Calculated properties

We ran RPBE-D3//r²SCAN+rVV10 on SiPh(OMe)3 adsorbed on dried amorphous SiO2, with strained, exposed Si and 1.4 free OH per nm² (molecular adsorption, coverage 0.69 nm⁻²) (remark: the same calculation in r2SCAN+rVV10 missed its lab check; one small patch, and a learned potential made the glass; the surface is metastable, as it has a lower form; at best metastable, as a reacted form is lower in r2SCAN+rVV10) and found that its adsorption energy (negative if bound) is -1.51 eV. When GaCl3 adsorbed on H-terminated Si(100)-(2×1) with one H per dimer atom (molecular adsorption, coverage 0.85 nm⁻²) is calculated with r²SCAN+rVV10 (remark: not checked against measurements; counts from the monomer, though the vapour can be largely dimers; at best metastable, as a reacted form is lower in r2SCAN+rVV10), the adsorption energy (negative if bound) is -0.67 eV.